Calculations on the reaction O-H* + SiH3Cl → O-SiH3* + HCl (first ligand exchange) on α-cristobalite SiO2(101) slab with 4.9 single Si–OH groups per square nanometer of surface (1.63 nm² cell) with r2SCAN+rVV10 yield a H-Cl distance at the transition state (a bond that the reaction forms) of 2.49 Å, a Si-O distance at the transition state (a bond that the reaction forms) of 1.95 Å, a O-H distance at the transition state (a bond that the reaction breaks) of 0.98 Å and a Si-Cl distance at the transition state (a bond that the reaction breaks) of 2.29 Å.